When Ga₄NPAs₂ (space group No. 160) is calculated with DFT-PBE, the energy of formation is -0.18 eV/atom.

When Na2TaNbO6 (space group P4/m) is calculated with mBJ (remark: doubtful), the hole mass (harmonic mean over directions) is 1.944 m_e.

When PHF₂ (space group No. 19) (-0.75% isotropic strain within the (001) plane) is calculated with PET-OMat-S+D3(BJ) (machine-learned potential), the energy relative to the unstrained cell is 0.132 meV/atom and the mean in-plane stress, positive in tension is -0.227 GPa.

We ran PET-MAD-S 1.6 (machine-learned potential) on Sc₂GaN₃ (space group No. 164) (+2.4% isotropic strain within the (0001) plane) and found that its energy relative to the unstrained cell is 18.90 meV/atom and its mean in-plane stress, positive in tension is 11.37 GPa.